Simulation summary

Q: What does B2GP-PLYP-D3(BJ)//ωB97X-D3(BJ) give for the gas-phase dissociative electron attachment e⁻ + MgCp(iPr) → Mg(iPr) + Cp⁻ (remark: not checked against measurements)?
A: The thermochemical reaction threshold ΔE(0 K) is 1.74 eV.